Simulation summary

Task: estimate the r2SCAN meta-GGA result for Cd3MgS3Se in R3m.
Answer: conduction-band effective mass 0.18 m_0

Task: estimate the DFT (PBEsol) result for Ca₂MnO₃ in P3̄m1.
Answer: conduction-band effective mass 0.71 m_0

Q: What does DFT (PBEsol) give for Fr₂CsI₃Cl₆ in C2/m?
A: The conduction-band effective mass is 0.75 m_0.

Q: What does r2SCAN meta-GGA give for Cs₂PdSe₂ in Immm?
A: The conduction-band effective mass is 1.02 m_0.

Task: estimate the r2SCAN meta-GGA result for Sc3In3GaN7 in R3m.
Answer: conduction-band effective mass 0.39 m_0

Task: estimate the TASK result for Li₂CdPbO₄ in I4̄2m.
Answer: conduction-band effective mass 0.34 m_0

Task: estimate the DFT (PBEsol) result for TlMgGaI₂Br₄ in C2.
Answer: conduction-band effective mass 0.77 m_0

Q: What does HSE06 hybrid DFT give for Rb₄H₂O₂BrCl in Pm?
A: The conduction-band effective mass is 0.42 m_0.

Task: estimate the optB88-vdW result for Ag₂AlBS₄ in I4̄.
Answer: conduction-band effective mass 0.22 m_0

Task: estimate the HISS+SOC result for Cs2Li4Br3Cl3 in I222.
Answer: conduction-band effective mass 0.39 m_0

Q: What does DFT (PBEsol) give for InAl₅GaP₄Sb₃ in Cm?
A: The conduction-band effective mass is 0.33 m_0.

Task: estimate the DFT (PBEsol) result for Ca₂BiInS₅ in Cmc2₁.
Answer: conduction-band effective mass 0.27 m_0